Q: What does DFT (PBEsol) give for KLiBi2O6 (No. 155)?
A: The formation energy is -1.2 eV/atom.

Task: estimate the rev-vdW-DF2 result for a Br_Se center (site 1 of 4) in HfZrSe4 (No. 164) (1 in every 24 substituted).
Answer: lattice constant a 3.744 Å, lattice constant c 24.70 Å, mean distance from the doped site to its 3 nearest neighbours 2.841 Å and change in volume per atom 0.003 %

Q: What does PBEsol+D3(BJ) give for a Sb_Te center in Te (No. 152) (1 in every 27 substituted) (remark: doubtful: it includes the strain energy of another functional's geometry)?
A: The substitution energy is -0.3 eV.

Q: What does DFT (PBE) give for a Mo_W center in a sheet of WSe2 (1 in every 12 substituted) (remark: doubtful: it includes the strain energy of another functional's geometry)?
A: The substitution energy is -0.4 eV.

Task: estimate the DFT (PBEsol) result for a Rh_Ru center in marcasite RuP2 (1 in every 8 substituted).
Answer: calculated widest gap near the Fermi level 0.210 eV and calculated gap between filled and empty levels 0.000 eV
In the lab, undoped RuP2 (Pnnm) shows an optical gap of 0.8 eV (single crystal, 298 K, contains 0.85 wt% Sn from flux, optical absorption edge).

Task: estimate the r2SCAN meta-GGA result for the (10-10) face of ZrReSi (No. 189) (6.0-Å-thick slab).
Answer: density of states within about 0.2 eV of the Fermi level 0.627 states/eV per atom

Task: estimate the DFT (PBE) result for GaB2AsSb2 (No. 156).
Answer: density of states within about 0.4 eV of the Fermi level 0.167 states/eV per atom

Task: estimate the DFT (PBEsol) result for a neutral Sc_Cd center in CdSc2O4 (No. 227) (supercell size: 28 atoms) (remark: doubtful).
Answer: net spin moment of the cell 0.174 μB and largest spin moment on one atom 0.008 μB